Simulation summary

Compound, Symmetry, Theory, Net moment [μB per atom]
K3Ce2NpSe6, C2/m, r²SCAN+rVV10, 0.50
Np2Ba2O7, Imma, r²SCAN+U, 0.36
PtYBa2O6, Fm-3m, r²SCAN, 0.10
Ra2Mn3Bi2O2, I4/mmm, r²SCAN, 0.00
In2CeNaI6, R3, r²SCAN+U, 0.10
Ru2ScB3, Cmcm, r²SCAN, 0.01
angelellite (Fe4O11As2), -, r²SCAN+U, 0.00
TiAuF6, C2/m, r²SCAN+U+rVV10, 0.00
Co2LaSi2, P4/nmm, r²SCAN, 0.00
NpNaK2F6, P2_1/c, r²SCAN+U, 0.40
PdCaF5, C2/c, r²SCAN, 0.00
Rb4Pa3PuS12, Im-3m, r²SCAN+rVV10, 0.00
SnMnSc, P-62m, r²SCAN, 0.00
Ca2MnPt3Si4, P-4m2, r²SCAN, 0.00
OsNiRaO6, P312, r²SCAN+U, 0.00
VCrLi2O4, C2/m, r²SCAN+U, 0.12
Cu2Ag2F5, Imma, r²SCAN+U, 0.00
alpha-KMo2O13P3, -, r²SCAN+U, 0.11
GaNi4Ti3, P4/mmm, r²SCAN, 0.00
UTlNa2Cl6, R3, r²SCAN+U, 0.30
RuCo5Hf6, Immm, r²SCAN, 0.42
CoNaKBr4, P2_1/m, r²SCAN+U+rVV10, 0.00
In3MgBa4, P4/mmm, r²SCAN, 0.05
C13H9MnNO5, Imma, r²SCAN+rVV10, 0.00